DFT results

NH on Mo(321) in the presence of 14.4 nm⁻² of preadsorbed NH (lateral cell area: 1.11 nm²) was studied in rev-vdW-DF2 (remark: the search may have missed a lower arrangement of the layer), where its shortest N-Mo distance (adsorbate N, surface Mo) equals 1.97 angstrom and its N-H bond length of the adsorbed species equals 1.03 angstrom.